Calculations on Li2In in Cmcm (r2SCAN structure, axes c < a < b) with DFT (PBEsol) yield a ballistic conductance per area (across the (111) plane) of 0.507 ×10¹⁵ S/m².
Calculations on ZnIr5Mg2B2 in P4/mbm, #127 (r2SCAN lattice parameters and atomic positions) with DFT (r2SCAN) yield a ballistic conductance per area (across the (001) plane) of 0.834 ×10¹⁵ S/m², a ballistic conductance per area (across the (100) plane) of 0.421 ×10¹⁵ S/m², a ballistic conductance per area (across the (110) plane) of 0.393 ×10¹⁵ S/m², a ballistic conductance per area (across the (101) plane) of 0.809 ×10¹⁵ S/m² and a ballistic conductance per area (across the (111) plane) of 0.789 ×10¹⁵ S/m².
With DFT (PBEsol), we obtain for SnPt2Y in P6_3/mmc, #194 (r2SCAN lattice parameters and atomic positions) a ballistic conductance per area (across the (0001) plane) of 0.363 ×10¹⁵ S/m², a ballistic conductance per area (across the (10-10) plane) of 0.589 ×10¹⁵ S/m², a ballistic conductance per area (across the (11-20) plane) of 0.571 ×10¹⁵ S/m² and a ballistic conductance per area (across the (10-11) plane) of 0.562 ×10¹⁵ S/m².
Calculations on titanium diphosphide in Pnma, #62 (crystal structure from r2SCAN, cell edges b, a, c in order of increasing length) with DFT (PBEsol) yield a ballistic conductance per area (across the (111) plane) of 0.226 ×10¹⁵ S/m².